LDA gives a (11-20) slab of SnSi5 in No. 156 (4.0 Å slab, dangling bonds saturated with H) a conduction band minimum below the vacuum level of 3.2 eV.
PBEsol gives a (100) slab of Hf3Si2 in No. 127 (14.0 Å thin film) a work function φ of 3.9 eV.
PBE predicts that a neutral Se vacancy in Cd4S3Se in P-43m (32-atom cell, from the pure elements) has a formation energy E_f of 2.7 eV.
HSE06@PBE predicts that Li2SiO3 in No. 36 has a calculated VBM–CBM gap of 7.2 eV.